Calculated properties

When the reaction 3 AlH3(N(CH3)3)(g) + IrF6(g) → Ir(s) + 3 AlHF2(g) + 3 N(CH3)3(g) + 3 H2(g) is calculated with r2SCAN+rVV10//rev-vdW-DF2 (remark: this method missed its lab check, putting depositions too far uphill), the ZPE-uncorrected reaction energy (electronic energies only) is -12.32 eV, the reaction Gibbs energy at 200 °C with all gaseous species at partial pressures of 1 bar is -15.99 eV, the reaction Gibbs energy at 300 °C with all gaseous species at partial pressures of 1 bar is -16.69 eV and the reaction Gibbs energy at 400 °C with all gaseous species at partial pressures of 1 bar is -17.39 eV.